First-principles data

When Sr3Mn2O8 (R-3m) is calculated with HSE06, the calculated bandgap is 3.63 eV.

We ran r2SCAN on BaCa2Zn2Ga2 (R-3m) and found that its calculated bandgap is 0.00 eV.

When Cr3RhIr2 (Imma) is calculated with r2SCAN, the calculated bandgap is 0.00 eV.

We ran HSE06 on CaMgAu4 (C2/m) and found that its calculated bandgap is 0.00 eV.